Calculated properties

formula	symmetry	case	method	remark	result
Cs2AgYF6	Fm-3m, no. 225	-	rev-vdW-DF2	doubtful	harmonic mean of the directional hole effective masses 2.231 m₀
MnFe	P4/mmm, no. 123	-	PET-OMat-S (machine-learned potential)	-	volume 11.1 Å³/atom
NaBrF	I4/mmm, no. 139	-	LDA	-	wavenumber of the lowest-lying optical phonon at the Brillouin zone centre (negative if imaginary) 54.05 cm-1
MgZn2S2Se	P3m1, no. 156	-1.5% biaxial strain in the (0001) plane	PET-OMAD-S+D3(BJ) (machine-learned potential)	-	volume 20.3 Å³/atom
Ga6P4SbAs	Cm, no. 8	-	PET-OMAD-S+D3(BJ) (machine-learned potential)	-	bulk elastic modulus 75 GPa
MgSbSe3	R-3, no. 148	-	PBE0@PBE	-	calculated VBM–CBM gap 2.22 eV
Nb2Mo5	Fmmm, no. 69	-2% uniaxial strain along [100]	GGA-PBEsol	-	density of states N(E) averaged over approximately E_F ± 0.2 eV 0.526 states/eV per atom; energy relative to the unstrained structure 7.685 meV per atom; uniaxial stress σ (positive in tension) -7.633 GPa
Co2Cu2Al	Imm2, no. 44	-1.5% uniaxial strain along [100]	EAM (force field)	doubtful: it relaxed to a cell whose proportions differ from the given one's by over 8%	volume 12.4 Å³/atom
laitakarite (Bi4Se3)	R-3m	+2% biaxial strain in the (11-20) plane	PBE+D3(BJ)	-	calculated VBM–CBM gap 0.00 eV
LaMnPS	P4/nmm, no. 129	at 4 GPa	PW91	-	calculated VBM–CBM gap 0.00 eV
wurtzite GaN	P63mc	-	r²SCAN	-	wavenumber of the lowest-lying optical phonon at the Brillouin zone centre (negative if imaginary) 142.4 cm-1
Na2SnO3 (sodium stannate)	Cmcm, no. 63	-	r²SCAN	doubtful	harmonic mean of the directional hole effective masses 3.006 m₀
InGaN2	Pmn21	-	r²SCAN	-	conduction-band effective mass 0.08 m₀
gamma-TiAl	P4/mmm	-	EAM (force field)	-	wavenumber of the lowest-lying optical phonon at the Brillouin zone centre (negative if imaginary) 161.1 cm-1
ordered Si0.5Ge0.5	P21/m, no. 11	+1% biaxial strain in the (001) plane	Tersoff (force field)	-	energy relative to the unstrained structure 2.475 meV per atom; average in-plane stress (tensile positive) 1.835 GPa
WReS4	P-6m2, no. 187	-	GGA-PBE	-	calculated VBM–CBM gap 0.00 eV